DFT results

Crystal; Space group; Case; Theory; Remark; Result
H-covered Si(001)-2×1 with unrebonded SB steps; -; "reaction BCl3(g) + H* → BCl2* + HCl(g) (exchange with a surface group; the two bonds swap partners) at a surface Si atom at a step's edge, 4.73 nm² cell"; RPBE//r2SCAN+rVV10; not checked against measurements; "adsorption energy before reaction (negative if bound) 0.21 eV; reaction energy after desorption of the gaseous product, relative to the separated reactants 1.06 eV; reaction energy ΔE, separated reactants → adsorbed products (before desorption) 1.15 eV; E_des (product) -0.09 eV"
gaseous SeHEt; -; name: ethylhydridoselenium; CCSD(T)//ωB97X-D3(BJ); not checked against measurements; adiabatic ionization energy 8.82 eV
a-InGaZnO4 at a low density of 4.75 g/cm³; -; "O atom (bonded to 2 In and 1 Ga; to 2 In and 1 Zn without the defect; 2.35 Å from the defect) at an O vacancy holding one H (charge +1; as H on metal; the missing O was bonded to 2 In and 1 Ga; nearest metals Ga at 1.9 Å, In at 2.4 Å, In at 2.9 Å, Zn at 3.3 Å and Zn at 4.0 Å)"; r²SCAN; "not checked against measurements; a learned potential made the glass; without the cell's charged background, about 0.2 eV higher per unit of positive charge; with the core hole its sign may differ"; "O 1s binding energy shift in the initial-state approximation, relative to the O mean in the pristine film 0.24 eV; defect-induced initial-state shift in the O 1s binding energy of the same atom 0.21 eV"
pristine Ir(111); -; ordered monolayer of the thiol C18H38S (R-SH → RS* + ½ H2, R = octadecyl), 2-molecule cell, 4.49 molecules/nm²; rev-vdW-DF2; not checked against measurements; work function of the bare surface 5.79 eV
alpha-quartz SiO2; P3221; Ag on Si's site, charge 0, spin 1/2, about C2 symmetry, nucleus: Si with 4 O at 1.60 to 1.62 Å, 3.6 Å from the atom with the most spin, mean of 2 alike; HSE; "HSE06, which gave the structure, may spread the hole too far; the isotropic part lacks core polarization"; "isotropic hyperfine constant a(²⁹Si) -7.25 MHz; ²⁹Si anisotropic hyperfine parameter b (with A∥ = a + 2b) -0.51 MHz"
(Y_Hf, V_O) defect pair at the 180° domain wall parallel to (010) in the polar orthorhombic Pca2₁ phase of HfO2; -; Pbca-like wall with tetragonal mode reversed and polar layers in registry, q = +1, defect pair at (0, 0, 0) and (-0.25, -0.25, -0.25) in the nonpolar parent cell, 3-fold coordinated O site, one pair per 53 Å² of wall, wall motion with O passing through the cation plane; LDA on r2SCAN+rVV10 geometries; not checked against measurements; clean-wall barrier for an equal wall area 0.840 eV
Al(CH3)ClI adsorbed on Al/Sc-terminated Al3Sc(111); -; -; rev-vdW-DF2; "this method missed its lab check on binding energies; some starts fell apart, so it may be short-lived"; "ΔG_ads (harmonic approximation, 200 °C, 10 Pa) -0.73 eV; ΔG_ads (harmonic approximation, 300 °C, 10 Pa) -0.46 eV; ΔG_ads (harmonic approximation, 400 °C, 10 Pa) -0.20 eV"
the reaction CH3CH(CH3)CHC(CH3)CH3* → CH3C(CH3)CHC(CH3)CH3* + H* on Ru(10-15); -; -; harmonic transition-state theory on optB88-vdW//rev-vdW-DF2; the same calculation in rev-vdW-DF2 missed its lab check on barriers; "decadic logarithm of the forward rate coefficient in s⁻¹ at 200 °C 12.2; decadic logarithm of the forward rate coefficient in s⁻¹ at 300 °C 12.5; decadic logarithm of the forward rate coefficient in s⁻¹ at 400 °C 12.6; log10 of the backward rate constant in site⁻¹ s⁻¹ at 300 °C and unit coverages 5.8; reactive sticking coefficient at 300 °C (log10) 0.0"
a-HfO2 with an OH site density of 6.7 sites/nm²; -; "reaction C3H9OSi* + H* → C3H10OSi at a full inhibitor layer of (dimethylamino)trimethylsilane (bound by SiMe3(NMe2) + H* → SiC3H9* + C2H7N; 2.5 per nm²), surface cell area 1.19 nm²"; transition-state theory on r2SCAN+rVV10; "this method missed its lab check on layers' densities and losses; one patch of a glass that a learned potential made"; "log10(r_net / s⁻¹) per site at 150 °C, competing reactions neglected -7.8; log10(r_net / s⁻¹) per site at 250 °C, competing reactions neglected -2.8; log10(r_net / s⁻¹) per site at 350 °C, competing reactions neglected 0.5; log10(r_net / s⁻¹) per site at 450 °C, competing reactions neglected 2.9"
clean Si(001)-2×1 whose outermost atomic layer is Ge; -; reaction SiH3CH3(g) → SiH2CH3* + H* (dissociative adsorption) at the two atoms of one dimer (bare Ge and bare Ge), 2.36 nm² supercell; HSE06-D3(BJ)//r2SCAN+rVV10; r2SCAN+rVV10 missed its lab check on barriers; "forward reaction barrier from the adsorbed state 0.69 eV; TS energy vs. separated reactants 0.06 eV; reverse barrier height E_b,rev 1.83 eV; energetic span of the reaction path (largest rise from any state to a later one) 0.69 eV"
PbZrO3; Pbam; Na on Zr's site; r²SCAN; this charge state isn't settled; "Q_Bader(Na), q = -1 0.87 e; Q_Bader(Na), q = -3 0.86 e"
ZnF2(110); -; ligand transfer F* + TiCl4 → Cl* + TiFCl3, which hands Cl to a top Zn atom (originally bonded to 5 F), 1.65 nm² cell; r2SCAN+rVV10; not checked against measurements; "adsorption energy before reaction (negative if bound) -1.55 eV; ΔE_r from isolated reactants to desorbed products -0.41 eV; reaction energy before product desorption, relative to the separated reactants -1.02 eV; reaction energy of the product desorption step 0.61 eV"
gaseous Ir(PF3); -; name: (trifluorophosphine)iridium; ωB97M-V//ωB97X-D3(BJ); "not checked against measurements; unsure, as CCSD(T) disagrees; includes a large, rough spin-orbit shift"; EA_v 0.73 eV
amorphous indium gallium zinc oxide with an atomic ratio of In:Ga:Zn = 1:3:6; -; "O atom (bonded to 1 In and 3 Zn; 3.27 Å from the defect) at an O vacancy holding one H (charge -1; as H on metal; the missing O was bonded to 2 Ga and 2 Zn; nearest metals Ga at 1.3 Å, Zn at 1.8 Å, Zn at 2.0 Å, Zn at 3.1 Å and Ga at 3.6 Å)"; LAK on r2SCAN geometries; "such values missed their lab check; a learned potential made the glass; metals trap two of the electrons, and in HSE06 such forms are almost never as stable as charge +1; includes a lasting rearrangement of the glass"; ¹⁷O C_Q -1.90 MHz
polar o-Hf0.5Zr0.5O2 with 6.25% of the cations replaced by Si; -; film orientation (111), biaxial strain -1%, alloy model: one Hf15Zr15Si2O64 SQS, domain state: single, tensor axes: 1 = long axis, 3 = P direction from the fluorite reference; r2SCAN+rVV10; not checked against measurements; d33,f along the film normal -5.45 pm/V
ZrN; Fm-3m, cubic; Cl bound to the Zr vacancy; PBEsol on rescaled r2SCAN geometries; "not checked against measurements; the small cell strains the interstitial, raising its energy"; "log₁₀ c_v for 50% Cl trapping at 100 °C (c_v in vacancies per host atom) -48.5; log₁₀ c_v for 50% Cl trapping at 400 °C (c_v in vacancies per host atom) -27.1; log₁₀ c_v for 50% Cl trapping at 800 °C (c_v in vacancies per host atom) -17.2"
amorphous indium gallium oxide with an atomic In:Ga ratio of 2:1; -; O atom (bonded to 1 In and 2 Ga at 1.85 to 2.12 Å), quenched structure 1, no defects; LAK on r2SCAN geometries; "such values missed their lab check; a learned potential made the glass"; ¹⁷O C_Q 5.65 MHz
wurtzite GaN; P63mc, hexagonal; copper-for-gallium substitution (CuGa), charge 0, spin 1, about Cs symmetry, nucleus: Ga with 4 N at 1.94 to 1.96 Å, 3.23 Å from the atom with the most spin; HSE; -; "spin-up minus spin-down electron count in the atom's Voronoi cell 0.001 electrons; N_s↑ − N_s↓ in the atom's PAW sphere -0.002 electrons; d contribution to the site's PAW-sphere spin magnetisation 0.004 electrons"
WSi2; I4/mmm, tetragonal; interstitial aluminum (Al_i) diffusion; RPBE on r2SCAN geometries; not checked against measurements; "migration energy in the (001) plane 0.90 eV; upper bound on the migration barrier for three-dimensional diffusion 3.39 eV"
perovskite SrTiO3; -; (111) film clamped to the lattice of CaRuO3, space group P-1, pseudocubic axes a ≤ b ≤ c; r2SCAN+rVV10; "this method missed its lab check; r2SCAN+rVV10 missed a lab check of how strain shifts anatase's soft mode; omits the quantum motion that keeps real SrTiO3 non-polar"; "ω_soft (E ∥ a) 79 cm^-1; b-axis soft-mode frequency 79 cm^-1; soft-mode wavenumber along c 79 cm^-1; fractional soft-mode contribution to ε_ion along a 0.64; soft-mode fraction of the ionic dielectric tensor component ε_ion,bb 0.53; relative weight of the soft mode in the phonon part of the permittivity (E ∥ c) 0.38"
In7Pt3; Im-3m, cubic; crystal structure from r2SCAN; LAK + Boltzmann transport with a constant mean free path; not checked against measurements; "Δρ_⊥/ρ_0 (orbital, averaged over three axes, Bλ = 100 T·nm) 4.2 %; Δρ_⊥/ρ_0 (orbital, averaged over three axes, Bλ = 1000 T·nm) 68 %; longitudinal orbital MR (three-axis average, field × mean free path = 100 T nm) 2.6 %; longitudinal orbital MR (three-axis average, field × mean free path = 1000 T nm) 38 %"
adsorbed OOH on Pt(111); -; -; rev-vdW-DF2; "this method missed its lab check; some starts fell apart, so it may be short-lived"; formation energy referenced to gas-phase H2O and H2 3.55 eV
reaction [TaO(OH)3(H2O)2] + C3H4O4 ⇌ [Ta(C3H2O4)(OH)3(H2O)] + 2 H2O in aqueous solution; -; ligand, in any protonation state: malonate; ωB97M-V/C-PCM//B3LYP-D4 with no outer waters; not checked against measurements, and ωB97M-V/SMD's mean absolute error on binding constants is 8.1 log units; log10 equilibrium constant (25 °C) 9.4
isolated system of one neutral cobalt atom and one neutral ruthenium atom; -; lowest state found, V(r)/(Z_1Z_2e²/4πε_0r); scalar-relativistic r2SCAN; "not checked against measurements; r2SCAN's free Co atom has a configuration that isn't the lowest in CCSD(T)"; "V(r)/[Z₁Z₂e²/(4πε₀r)] at a separation of 0.9 Å 0.00931; V(r)/[Z₁Z₂e²/(4πε₀r)] at a separation of 1 Å 0.00612; V(r)/[Z₁Z₂e²/(4πε₀r)] at a separation of 1.1 Å 0.00396; V(r)/[Z₁Z₂e²/(4πε₀r)] at a separation of 1.2 Å 0.00250; V(r)/[Z₁Z₂e²/(4πε₀r)] at a separation of 1.3 Å 0.00153; V(r)/[Z₁Z₂e²/(4πε₀r)] at a separation of 1.4 Å 0.000894"